Within r²SCAN, AgCO3 [C2/c] is found to have a distance to the next valence band of its spin of 0.00 eV.

Within r2SCAN+U, Mo$_{3}$Ni$_{2}$K$_{2}$O$_{12}$ [P2$_{1}$/c] is found to have a distance to the next valence band of its spin of 0.00 eV and a distance to the valence top of the other spin of 0.13 eV.

LiMgCoF6 [P42nm] was studied in r2SCAN+U, where its distance to the next valence band of its spin equals 0.00 eV.

Within r2SCAN+U, Cs$_{2}$NiN$_{4}$O$_{12}$ [P-1] is found to have a distance to the next valence band of its spin of 0.00 eV and a distance to the valence top of the other spin of 0.27 eV.

MnAgRbCl$_{5}$ [C2/c] was studied in r2SCAN+U+rVV10, where its distance to the next valence band of its spin equals 0.09 eV.

BaTm2NiO5 [Pnma, no. 62] was studied in r2SCAN+U, where its distance to the next valence band of its spin equals 0.00 eV.